{"formula": "wurtzite GaN", "sg": "P63mc", "case": "Sc on Ga's site next to interstitial N, charge 0, spin 1/2, about C1 symmetry, nucleus: Ga with 4 N at 1.93 to 1.96 Å, 4.48 Å from the atom with the most spin", "xc": "HSE06", "remark": "the isotropic part lacks core polarization", "isotropic hf interaction constant a of ⁶⁹Ga [MHz]": 9.04, "axial hyperfine coupling constant b of ⁶⁹Ga (with A∥ = a + 2b) [MHz]": 1.52}
{"formula": "β-Ga₂O₃", "case": "Ga-site Au (Au_Ga), charge +1, spin 1/2, on the Ga site with 6 O at a mean 2.00 Å, about C1 symmetry, nucleus: Ga with 4 O at 1.83 to 1.85 Å, 3.42 Å from the atom with the most spin", "xc": "r²SCAN on HSE06 geometries", "remark": "the isotropic part lacks core polarization; in a test radical the isotropic part was over 25% off the all-electron value", "isotropic hf interaction constant a of ⁶⁹Ga [MHz]": -19.8, "axial hyperfine coupling constant b of ⁶⁹Ga (with A∥ = a + 2b) [MHz]": 2.88}
{"formula": "cubic GaAs", "case": "antisite Ga on the As sublattice complexed with antisite As on the Ga sublattice (Ga_As–As_Ga), charge +1, spin 1/2, about Cs symmetry, nucleus: Ga with 3 As at 2.43 to 2.48 Å and 1 Ga at 2.49 Å, 2.49 Å from the atom with the most spin, mean of 2 alike", "xc": "r²SCAN on HSE06 geometries", "remark": "probably depends on the cell's size; sensitive to the k-mesh; the isotropic part lacks core polarization; in a test radical the isotropic part was over 25% off the all-electron value", "isotropic hf interaction constant a of ⁶⁹Ga [MHz]": 168, "axial hyperfine coupling constant b of ⁶⁹Ga (with A∥ = a + 2b) [MHz]": 37.1}
{"formula": "Ga1 In1 O4 Zn1", "sg": "P2/m, monoclinic", "case": "Zn-site Li complexed with antisite Ga on the Zn sublattice (Li_Zn–Ga_Zn), Ga and Zn ordered in rows, charge +1, spin 1/2, about C1 symmetry, nucleus: Ga with 5 O at 1.87 to 2.15 Å, part of the defect, 4.14 Å from the atom with the most spin", "xc": "HSE06", "remark": "the isotropic part lacks core polarization", "isotropic hf interaction constant a of ⁶⁹Ga [MHz]": -2.59, "axial hyperfine coupling constant b of ⁶⁹Ga (with A∥ = a + 2b) [MHz]": 0.23}
{"formula": "zinc-blende GaP", "case": "Ga-site Li (Li_Ga), charge -1, spin 1/2, about C3v symmetry, nucleus: Ga with 4 P at 2.31 to 2.38 Å, 4.6 Å from the atom with the most spin, mean of 6 alike", "xc": "r²SCAN on HSE06 geometries", "remark": "the isotropic part lacks core polarization; in a test radical the isotropic part was over 25% off the all-electron value", "isotropic hf interaction constant a of ⁶⁹Ga [MHz]": -7.99, "axial hyperfine coupling constant b of ⁶⁹Ga (with A∥ = a + 2b) [MHz]": -0.26}